With PBEsol, we obtain for a Pt-for-Ni substitution (site 4 of 4) in Ni9GeSb2 (space group P4/mmm) (11.1% Pt substitution) a mean density of states in a window of roughly ±0.4 eV centred on EF of 0.691 states/eV per atom.

Calculations on Pd8SnPb3 (space group Pm) with WC yield a mean density of states in a window of roughly ±0.4 eV centred on EF of 0.406 states/eV per atom.